Calculated properties

InGaBSb3 in Imm2, (100) surface, 6.2 Å film by HSE06 hybrid DFT => DOS near EF (about ±0.2 eV) 0.160 states/eV per atom
Ga2Al5N7 in C2/m by HSE12s => theoretical VBM–CBM gap 4.69 eV
(101) Rh2NiGa3 surface in P4/mmm, 11.3 Å slab by HSE12+SOC (remark: doubtful: it includes the strain energy of another functional's geometry) => γ_surf 1.96 J/m^2
Y6C2NTe3 in C2/m by DFT (PBEsol) => V/N 21.1 Å³/atom
GeSeTe in P2_1/m, ultrathin sheet, number of layers: 1 by HSE06 hybrid DFT => electron affinity χ 4.29 eV
RbKLi2Se2 in P4mm, Bi substituting for Se (site 2 of 2), 1 in 8 by r2SCAN meta-GGA => lattice parameter a 4.595 Å, length of lattice vector c 7.608 Å, mean distance between the dopant and its 4 nearest neighbours 2.943 Å, relative change in mean atomic volume 4.651 %
(100) Pd8Cu3 surface in C2/m, 8.3 Å slab by r2SCAN meta-GGA => DOS near EF (about ±0.2 eV) 1.242 states/eV per atom
wurtz-stannite MgCu2SiS4, tantalum on the magnesium site, sublattice concentration 1/4 by DFT (PBEsol) => net magnetic moment of the simulation cell (spin only) 1 μB, largest atomic spin magnetic moment 0.453 μB